DFT results

| compound | symmetry | method | volume [Å³/atom] |
|---|---|---|---|
| Pb3TiO5 | P2_1, #4 | r2SCAN+rVV10 | 17.2 |